First-principles data

Crystal	Space group	Case	Functional	Remark	Result
Lu<sub>4</sub>O<sub>5</sub>I<sub>2</sub>	P-4m2, No. 115	-	r2SCAN	-	formation energy -3.21 eV/atom
lutetium tellurate	P312, No. 149	-	HSE06	-	magnetic moment 0.00 μB/atom
Th<sub>9</sub>Fe<sub>2</sub>As<sub>8</sub>	R-3m, No. 166	-	PBE	-	density 9.48 g/cm³; energy above competing phases 19 meV/atom; cohesive energy 5.91 eV/atom; states at Fermi level 0.63 per eV per atom
CsAs<sub>4</sub>F<sub>13</sub>	I-4, No. 82	-	PBE	-	density 3.30 g/cm³; energy above competing phases -12 meV/atom; cohesive energy 3.79 eV/atom
Ba<sub>2</sub>LaBiO<sub>6</sub>	R-3, No. 148	-	DD-r²SCANH with spin-orbit coupling	-	excess of the least direct gap over the band gap by DD-r2SCANH 0.33 eV
titanium diphosphide	Pnma, No. 62	-	a learned potential, Reuss's bound at 300 K, on a structure that the potential relaxed and DFT didn't	-	Reuss bulk modulus at 300 K by a learned potential 131.5 GPa
LiBaInP2	P21/c	-	PBE	-	density 4.21 g/cm³; energy above competing phases -49 meV/atom; cohesive energy 3.33 eV/atom
potassium hexafluoroosmate(V)	R-3, No. 148	-	PBE	-	formation energy -2.18 eV/atom
delafossite CuTaN2	R-3m	no spin	r2SCAN	-	density 9.15 g/cm³; cohesive energy 6.06 eV/atom
LiZn2BO4	Pc	-	PBEsol	-	density 4.73 g/cm³
Na<sub>2</sub>Tl<sub>5</sub>In	I4/mmm, No. 139	-	r2SCAN	-	volume 27.5 Å³/atom
Bi8B27O36F9	P1	-	r²SCAN+rVV10	-	density 4.21 g/cm³; energy above competing phases 49 meV/atom; cohesive energy 6.10 eV/atom
Na<sub>2</sub>SiH<sub>6</sub>	P-3m1, No. 164	-	r2SCAN	-	volume 9.4 Å³/atom
BaZnAl	Pmma	-	r²SCAN+rVV10	-	volume 26.0 Å³/atom
VSb2	I4/mcm	-	r2SCAN	-	largest atomic moment 2.14 μB; magnetisation 0.00 T; size of the spin polarisation at Fermi level 0.0 %; lead of parallel spins over the best other order -68 meV per magnetic atom
AlWCl<sub>8</sub>	Cmcm, No. 63	-	r²SCAN+U+rVV10	the magnetic order is undecided	largest atomic moment 0.60 μB; magnetisation 0.04 T; lead of parallel spins over the best other order 0.0 meV per magnetic atom